Task: estimate the DFT (r2SCAN) result for a ZnWN₂(101̄0) slab (P6₃mc, #186) (ZnWN₂-terminated, with ZnWN₂ beneath).
Answer: workfunction 4.74 eV

Q: What does DFT (r2SCAN) give for the (10-10) surface of Pd3B (P6322) (ending in 2 Pd over Pd2B)?
A: The workfunction is 4.55 eV.

Q: What does DFT (r2SCAN) give for a ScHf₄N₅(101̄10) slab (R3̄m, #166) (ScHf₄N₅-terminated, with ScHf₄N₅ beneath)?
A: The workfunction is 2.02 eV.

Task: estimate the DFT (r2SCAN) result for a Sr₃Pd₂Ag₂Ge₄(114) slab (Immm, #71) (Ge-terminated, with Ge and SrAg beneath).
Answer: workfunction 3.45 eV

As measured, the (100) surface of Ta (Im-3m) has a work function of 4.1 eV (single crystal, (100) face, recommended from several methods).
Task: estimate the DFT (r2SCAN) result for an α-Ta(100) slab (Ta-terminated, with Ta beneath).
Answer: workfunction 3.77 eV

Task: estimate the DFT (r2SCAN) result for a Ba₂Pd₄In₃Sn(101) slab (P4̄m2, #115) (PdIn-terminated, with PdIn and PdIn beneath).
Answer: workfunction 4.16 eV

Q: What does DFT (r2SCAN) give for a Ca₃YV₄O₁₂(100) slab (Pm, #6) (terminated by 2 O, with O beneath)?
A: The workfunction is 3.64 eV.

Q: What does DFT (r2SCAN) give for the (211) surface of TiW7 (Im-3m) (ending in 4 W over TiW3)?
A: The workfunction is 4.29 eV.

Task: estimate the DFT (r2SCAN) result for a DyFe₂SiC(100) slab (Cmcm, #63) (DyFe₂SiC-terminated, with DyFe₂SiC beneath).
Answer: workfunction 4.02 eV

Task: estimate the DFT (r2SCAN) result for the (100) surface of Hf2TiPd4As4 (Pm) (ending in Ti over Pd).
Answer: workfunction 3.41 eV

Q: What does DFT (r2SCAN) give for a Sr₅Si₃(101) slab (I4/mcm, #140) (Sr-terminated, with Si, Sr, Si, Sr and Si beneath)?
A: The workfunction is 2.97 eV.

Task: estimate the r2SCAN+rVV10 result for an Er₆MnBi₂(0001) slab (P6̄2m, #189) (Er₃Bi₂-terminated, with Er₃Mn beneath).
Answer: workfunction 3.33 eV

Q: What does DFT (r2SCAN) give for the (100) surface of ZrTi2Ga4 (I4/mmm) (ending in 2 Ga over ZrTi2)?
A: The workfunction is 4.67 eV.

Q: What does DFT (r2SCAN) give for a Cu₂HfIn(100) slab (Fm3̄m, #225) (terminated by a half layer of Cu, with HfIn beneath)?
A: The workfunction is 4.41 eV.

Q: What does DFT (r2SCAN) give for the (11-21) surface of NdCuIn (P-62m) (ending in 2 Cu over 2 Nd)?
A: The workfunction is 3.28 eV.

Task: estimate the DFT (r2SCAN) result for the (111) surface of CaPd4Ag (F-43m) (ending in Ag over Pd).
Answer: workfunction 4.21 eV

Q: What does DFT (r2SCAN) give for a BiScS₂(0001) slab (R3̄m, #166) (Bi-terminated, with S beneath)?
A: The workfunction is 2.98 eV.

Task: estimate the DFT (r2SCAN) result for a B2 PdAl(100) slab (Al-terminated, with Pd beneath).
Answer: workfunction 4.00 eV

Task: estimate the DFT (r2SCAN) result for a BaZn₂Al₂(101) slab (I4/mmm, #139) (terminated by a half layer of Ba, with Al beneath).
Answer: workfunction 2.32 eV

Task: estimate the DFT (r2SCAN) result for the (100) surface of Hf3TiSi4 (Pm) (ending in HfSi over HfSi and Hf).
Answer: workfunction 3.73 eV

Task: estimate the DFT (r2SCAN) result for the (110) surface of CrB4 (Immm) (ending in 2 B over Cr).
Answer: workfunction 5.33 eV

Q: What does DFT (r2SCAN) give for a MgCu2-type TmAl₂(100) slab (Tm-terminated, with 2 Al beneath)?
A: The workfunction is 3.06 eV.

Q: What does DFT (r2SCAN) give for a NiTi₂S₄(100) slab (C2/m, #12) (Ni-terminated, with 2 S beneath)?
A: The workfunction is 4.06 eV.

Q: What does DFT (r2SCAN) give for a Cu3Au-type Pd₃Sn(110) slab (PdSn-terminated, with 2 Pd beneath)?
A: The workfunction is 4.48 eV.